First-principles data

Formula  Method  Remark  Log10 of the forward rate constant in s⁻¹ (200 °C, per site at unit coverages)  Log10 of the forward rate constant in s⁻¹ (300 °C, per site at unit coverages)  Log10 of the forward rate constant in s⁻¹ (400 °C, per site at unit coverages)  Log10 of the backward rate constant in s⁻¹ (300 °C, per site at unit coverages)
reaction Ir(CH2CHCH2)3* + O* → Ir(CH2CHCH2)2(CH2CHCH)* + OH* on the Ir(111) surface  harmonic transition-state theory on optB88-vdW//rev-vdW-DF2  the same calculation in rev-vdW-DF2 missed its lab check on barriers  4.4  5.9  7.0  -12.7